Computed values

compound	space group	case	theory	remark	result
TiNiCuAl	F4̄3m, cubic	(110) face, 10.4-Å-thick slab	HSE06	-	density of electronic states g(E) within roughly 0.2 eV on either side of the Fermi level 0.334 states/eV per atom
Be₂GeSiP₄	I4̄, tetragonal	sulfur substitutional on phosphorus (SP), substitution level 1/16	r2SCAN	-	cell parameter a 5.160 Å; c-axis length 10.26 Å; mean distance between the dopant and its 4 nearest neighbours 2.285 Å; relative change in volume per atom -0.016 %
Sc2AuAl3	P63/mmc	(10-10) surface, 4.6 Å film	PBEsol	-	E_surf 1.47 J/m2
MgZnSnO₄	Cm, monoclinic	neutral tin monovacancy (VSn) (4-fold site), 28-atom supercell	r2SCAN50	doubtful	computed maximum bandgap in the neighbourhood of the Fermi energy 1.054 eV; computed energy separation between the highest filled and lowest empty states 0.000 eV